Simulation summary

clean Mo(110) vs. amorphous HfO₂ with 6.7 OH/nm², initial uptake of MoO2Cl2 after the inhibitor (dimethylamino)trimethylsilane (100 Pa; a full layer wherever it stays), P_prec = 10 Pa; transition-state theory on optB88-vdW//r2SCAN+rVV10 (no better than guessing on published processes) (remark: r2SCAN+rVV10 missed its lab check on sticking probabilities; first steps on ideal surfaces, not a film's selectivity; one patch of a glass that a learned potential made; this approach missed its lab check on selectivity; uptake on Mo(110) may be too high); log10 of the uptake rate ratio of Mo(110) to HfO₂ at 250 °C: 2.3